InGaS2 in R3m | PBE+D3(BJ) | density ρ: 4.354 g/cm^3 | mean NN distance: 2.441 Å | length of lattice vector a: 3.723 Å | c lattice constant: 23.69 Å | average nearest-neighbor distance at the 3-coordinate S site: 2.441 Å
Sn2Pb5Si in R3m | PET-OMAD-S (machine-learned potential) | elastic modulus C44: 10.63 GPa | polycrystalline Poisson's ratio ν (Hill average): 0.342 | polycrystalline longitudinal sound velocity: 2.578 km/s | polycrystalline transverse sound velocity: 1.264 km/s | Debye temperature derived from elastic moduli: 127.2 K
rhombohedral AgBiSe2, +1.2% uniaxial strain along [11-20] | DFT (PBEsol) | lowest ω_opt(Γ) (< 0 if imaginary): 66.52 cm^-1
Sr2HfGeO6 in Fm-3m, on the lattice of Sr2HfSnO6 | revPBE | direction-averaged hole mass m_h (harmonic mean): 1.293 m0
LaC2 in I4/mmm, on the lattice of YC2 | DFT (r2SCAN) (remark: without LO-TO splitting) | top zone-centre optical mode: 1790 cm^-1
Co2PtNi2 in R3m | DFT (r2SCAN) (remark: doubtful: it includes the strain energy of another functional's geometry) | E_form: 0.04 eV atom⁻¹
SrGa2H2 in P-3m1 | DFT (PBEsol) | D(E) averaged from about 0.2 eV below to about 0.2 eV above E_F: 0.048 states/eV per atom | ħω_p (directional average): 1.738 eV | ρ × λ (directional average): 102.8 10⁻¹⁶ Ω m² | bulk resistivity × MFP, basal plane: 100.6 10⁻¹⁶ Ω m²
MgSn3O4 in Cm | DFT (r2SCAN) | E_form: -1.65 eV atom⁻¹
TaNbCo3Ga in P-6m2 | PET-OMat-S (machine-learned potential) | Hill-averaged shear modulus G_H: 84.89 GPa | Hill-averaged Young's modulus: 222.6 GPa | elastic modulus C11: 331.2 GPa | elastic modulus C12: 111.2 GPa | elastic modulus C13: 136.1 GPa | elastic modulus C33: 340.2 GPa
NbSnSe2Te2 in P2/m | rev-vdW-DF2 | volume: 27.6 Å³/atom
SiGe in P2/c | DFT (PBE) | length of lattice vector a: 2.773 Å | unit-cell edge length b: 7.120 Å | c lattice constant: 3.780 Å | density ρ: 4.826 g/cm^3 | mean NN distance: 2.535 Å | lattice parameter β (conventional cell): 111.7 degrees
Cs2AgInCl6 double perovskite in Fm-3m | mBJ (remark: doubtful) | direction-averaged hole mass m_h (harmonic mean): 0.937 m0
Hg2O in Pn-3m | revPBE (remark: doubtful) | D(E) averaged from about 0.2 eV below to about 0.2 eV above E_F: 0.231 states/eV per atom
K2PbBrF6 in Fm-3m | DFT (PBEsol) | D(E) averaged from about 0.2 eV below to about 0.2 eV above E_F: 0.794 states/eV per atom
CsNaPb2Br6 in P4/mmm | rSCAN (remark: doubtful: it includes the strain energy of another functional's geometry) | E_form: -1.40 eV atom⁻¹
NbAu2 in P6/mmm, at 3 GPa | rSCAN (remark: doubtful) | average Fermi velocity: 6.428 10⁵ m/s
SrPbRu2O6 in I-42m, -2% biaxial strain in the (110) plane | WC | D(E) averaged from about 0.2 eV below to about 0.2 eV above E_F: 0.661 states/eV per atom | DOS spin polarization near E_F: -18.23 % | maximum local spin moment: 0.722 μ_B
SnSiGe2 in P3m1, +3% uniaxial strain along [1-100] | MACE-MPA-0 (machine-learned potential) | volume: 25.6 Å³/atom
Be2BiI in P3m1 | r²SCAN+D4 | volume: 27.3 Å³/atom
InAlN2 in P3m1, +1.5% uniaxial strain along [0001] | MACE-MPA-0 (machine-learned potential) | E(ε) − E(0): 2.187 meV atom⁻¹ | uniaxial stress σ (positive in tension): 3.584 GPa
NbZrTiO6 in P3m1 | SevenNet-0 (machine-learned potential) | elastic modulus C44: 120.0 GPa | polycrystalline Poisson's ratio ν (Hill average): 0.324 | polycrystalline longitudinal sound velocity: 7.490 km/s | polycrystalline transverse sound velocity: 3.825 km/s | Debye temperature derived from elastic moduli: 583.0 K
In3GaTe4 in I422, -2.4% uniaxial strain along [001] | DFT (PBEsol) | E(ε) − E(0): 3.244 meV atom⁻¹ | uniaxial stress σ (positive in tension): -1.459 GPa
Nb3CS2 in P-3m1 | DFT (PBEsol) | D(E) averaged from about 0.4 eV below to about 0.4 eV above E_F: 0.712 states/eV per atom
Bi2Te in P4/nmm, at 0.5 GPa | PBE+D3(BJ) | volume change: -1.129 %